First-principles data

| formula | system | method | remark | result |
|---|---|---|---|---|
| NH3 attack on a MoO2(OH)-OMoO2OH cluster representing MoO3 with Mo–O bond rupture in aqueous medium | microsolvated by 3 extra waters, 1 mol/L etchant, metal binds the entering ligand first | ωB97M-V/C-PCM//B3LYP-D4 | this method missed its lab check; the change with temperature is unreliable; B3LYP-D4 and ωB97M-V disagree, so the saddle may be misplaced; the metal has fewer neighbors than in many solids, so may react far more easily than its film; the metal may hold too few waters; ωB97M-V's barriers on metals are below measured ones; forms with a further bridge, which can be much lower, were left out | decadic logarithm of the Eyring–Polanyi rate per bond in s⁻¹ at 80 °C with etchant at 1 mol dm⁻³ 4.6 |
| bond-breaking attack by aqueous F⁻, with NH4⁺ present, on the Si–C bond of the low-k SiOCH model cluster Si(OH)2F–CH3 | 3 extra explicit H2O, [preassociated etchant] = 1 M, associative mechanism | LC-ωPBE-D3(BJ)/SMD//B3LYP-D4 | this method missed its lab check; the change with temperature is unreliable | log10 of the Eyring rate constant per bond (s⁻¹) at 80 °C and 1 M preassociated etchant -15.5 |
| aqueous-phase scission of the silicon–oxygen bond in SiH(GeH3)2-OH (a molecular model for SiGe) by the HF2⁻ ion | associative attack at 1 molar etchant, with 3 more water molecules included explicitly | PBE0-D3(BJ)/SMD//B3LYP-D4 | this method missed its lab check; the change with temperature is unreliable | decadic logarithm of the Eyring–Polanyi rate per bond in s⁻¹ at 80 °C with etchant at 1 mol dm⁻³ 2.7 |
| reaction in water in which H2O2, acting with HCl, oxidizes the Si–Ge bond of SiH3-GeH3 (a molecular model of SiGe) | 3 additional explicit water molecules, 1 M preassociated etchant, single-step oxidation | LC-ωPBE-D3(BJ)/SMD//B3LYP-D4 | this method missed its lab check; the change with temperature is unreliable; ωB97M-V's barriers for Ge and SiGe are far above those from measured etch rates | log10 of the Eyring rate constant per bond (s⁻¹) at 80 °C and 1 M preassociated etchant -10.4 |
| solution-phase oxidation by HO2⁻ of the Si–Ge linkage in Si(OH)F2–GeH3 (a cluster mimicking SiGe, with water as solvent) | stepwise oxidation mechanism, 3 additional explicit waters, etchant concentration 1 mol/L | LC-ωPBE-D3(BJ)/SMD//B3LYP-D4 | this method missed its lab check; the change with temperature is unreliable; another of the molecules may react from a side branch more easily; rough, as its top isn't a saddle; ωB97M-V's barriers for Ge and SiGe are far above those from measured etch rates | decadic logarithm of the Eyring–Polanyi rate per bond in s⁻¹ at 80 °C with etchant at 1 mol dm⁻³ 5.3 |
| the aqueous cleavage of the Si-O bond of Si(OSiH3)F2-OSiH3 (a cluster model of SiO2) by HF | 2 further explicit waters, etchant at 1 mol/L, associative path | ωB97M-V/C-PCM//B3LYP-D4 | this method missed its lab check; the change with temperature is unreliable | decadic logarithm of the Eyring–Polanyi rate per bond in s⁻¹ at 80 °C with etchant at 1 mol dm⁻³ 3.3 |
| silicon nitride wet-etch step in which aqueous HF with HCl breaks the Si-N bond of the model cluster Si(OH)2F-NHSiH3 | 3 extra explicit H2O, [preassociated etchant] = 1 M, associative mechanism | DLPNO-CCSD(T)/CBS//B3LYP-D4 plus ωB97M-V/SMD solvation | this method missed its lab check; the change with temperature is unreliable; ωB97M-V's Si-N barriers are far below those from measured etch rates | log10 of the Eyring rate constant per bond (s⁻¹) at 80 °C and 1 M preassociated etchant 6.5 |
| aqueous oxidation of the Ge-H bond of GeH2(GeH3)-H (a cluster model of germanium) by peracetic acid with HF | 3 additional explicit water molecules, 1 M preassociated etchant, single-step oxidation | PBE0-D3(BJ)/SMD//B3LYP-D4 | this method missed its lab check; the change with temperature is unreliable; B3LYP-D4 and ωB97M-V disagree, so the saddle may be misplaced; ωB97M-V's barriers for Ge and SiGe are far above those from measured etch rates | log10 of the Eyring rate constant per bond (s⁻¹) at 80 °C and 1 M preassociated etchant -3.3 |
| the aqueous cleavage of the Si-N bond of Si(NHSiH3)2F-NHSiH3 (a cluster model of silicon nitride) by HCl | 3 further explicit waters, etchant at 1 mol/L, its parts already together, associative path | PBE0-D3(BJ)/SMD//B3LYP-D4 | this method missed its lab check; the change with temperature is unreliable; ωB97M-V's Si-N barriers are far below those from measured etch rates | log10 of the Eyring rate constant per bond (s⁻¹) at 80 °C and 1 M preassociated etchant 2.9 |
| the aqueous cleavage of the Si-N bond of SiF3-NHSiH3 (a cluster model of silicon nitride) by F⁻ | 4 further explicit waters, etchant at 1 mol/L, associative path | LC-ωPBE-D3(BJ)/SMD//B3LYP-D4 | this method missed its lab check; the change with temperature is unreliable; ωB97M-V's Si-N barriers are far below those from measured etch rates | decadic logarithm of the Eyring–Polanyi rate per bond in s⁻¹ at 80 °C with etchant at 1 mol dm⁻³ 6.8 |
| Zr–O bond-breaking reaction between OH⁻ and Zr(OSiH3)2(OH)-OSiH3 (zirconium silicate in the cluster approximation) under aqueous conditions | with 3 extra water molecules treated explicitly, 1 mol L⁻¹ etchant, via hydrolysis | PBE0-D3(BJ)/SMD//B3LYP-D4 | this method missed its lab check; the change with temperature is unreliable; the vibrations don't confirm a saddle; the metal has fewer neighbors than in many solids, so may react far more easily than its film; the metal may hold too few waters; ωB97M-V's barriers on metals are below measured ones; forms with a further bridge, which can be much lower, were left out | decadic logarithm of the Eyring–Polanyi rate per bond in s⁻¹ at 80 °C with etchant at 1 mol dm⁻³ 5.8 |
| hydrolytic Si–O bond scission of Si(OH)3-OH by H3O⁺ in aqueous acid | associative attack at 1 molar etchant, with 4 more water molecules included explicitly | r2SCAN-D4/SMD//B3LYP-D4 | this method missed its lab check; the change with temperature is unreliable; probably too high, as the hydronium must stay beside the bond | decadic logarithm of the Eyring–Polanyi rate per bond in s⁻¹ at 80 °C with etchant at 1 mol dm⁻³ 2.2; decadic logarithm of the Eyring–Polanyi rate per bond in s⁻¹ at 160 °C with etchant at 1 mol dm⁻³ 2.2 |